Calculated properties

We ran DFT-r2SCAN on Pd on Cu's site at the extrinsic stacking fault on (111) in Cu (Fm$\bar{3}$m, #225) (remark: this method missed its lab check) and found that its change in fault energy per 1% of sites, estimated for a dilute random solid solution is 1.0 mJ/m².
We ran r2SCAN (VASP) on Os on Ru's site at the intrinsic stacking fault on (111) in Ru (Fm$\bar{3}$m, #225) (remark: this method missed its lab check; no larger than its uncertainty) and found that its change in fault energy per 1% of sites, estimated for a dilute random solid solution is -0.3 mJ/m².